First-principles data

r2SCAN on HSE06 geometries predicts that a Cl–La defect pair (Cl_{O}–La_{Al}) in alpha-aluminum(III) oxide (charge 0, spin 1/2, about C1 symmetry, nucleus: O with 4 Al at 1.86 to 2.09 Å and 1 La at 2.81 Å, 2.81 Å from the atom with the most spin) (remark: this charge is never the stable one) has a ¹⁷O CQ of 1.36 MHz and a net spin within the atom's Voronoi cell of 0.041 electrons.